Simulation summary

Task: estimate the HSE06-D3(BJ)//r²SCAN+rVV10 with a CCSD(T) cluster correction result for the reaction Ge-O-H* + GaMe3 → Ge-O-GaMe2* + CH4 (next cycle's ligand exchange; following O-H* + GeCl4 → O-GeCl3* + HCl and then O-GeCl3* + H2O → O-GeCl2(OH)* + HCl and then O-GeCl2(OH)* + H2O → O-GeCl(OH)2* + HCl and then O-GeCl(OH)2* + H2O → O-Ge(OH)3* + HCl; the grafted Ge is bonded to one O of the surface) on α-cristobalite SiO$_2$(101) surface with 4.9 single silanol groups/nm² (1.63 nm² supercell) (remark: r2SCAN+rVV10 missed its lab check on barriers).
Answer: activation barrier (from the adsorbed state) 0.92 eV, transition-state energy (relative to the separated reactants) 0.04 eV, reverse barrier (from the adsorbed products) 1.69 eV and overall barrier (largest rise from any state to a later one, desorption included) 0.92 eV